First-principles data

| Crystal | Case | Method | Remark | Interaction energy at a separation of 0.9 Å [eV] |
|---|---|---|---|---|
| an isolated pair of neutral N and Sc atoms | lowest electronic state found, relative to the separate atoms | scalar-relativistic CCSD(T) | not checked against measurements; less sure, as one determinant describes the pair poorly | 36.29 |